C substituting for Si close to the interface between SiO<sub>2</sub> and 4H-SiC(1-100), 1.1 Å into the 4H-SiC from interface 1, at a site bonded to 3 C + 1 O by TASK (remark: one site in one model; one charge is only metastable; includes a wider rearrangement of the stack; its rebonding leaves an atom further out short of a bond; the same calculation in HSE06 missed its lab check) -> thermodynamic charge-state transition energy (+2/+1) measured from the valence band top of 4H-SiC -0.65 eV, thermodynamic charge-state transition energy (+2/0) measured from the valence band top of 4H-SiC -0.51 eV